Simulation summary

At the r2SCAN level, NaRuIrO6 (P312) shows a ΔH$_{f}$ of -1.07 eV atom⁻¹.